monoclinic zirconium dioxide (space group P21/c), (Nb(Zr)–Si(Zr)) defect complex, charge 0, spin 1/2, about C1 symmetry, nucleus: Nb with 7 O at 2.00 to 2.51 Å, part of the defect and with the most spin by r2SCAN on HSE06 geometries (remark: transition-metal guests' couplings missed their lab check; the orbital term is left out, and may be large; in a test radical the isotropic part was over 25% off the all-electron value) -> dipolar ⁹³Nb hyperfine coupling T (A∥ = A_iso + 2T) 86.0 MHz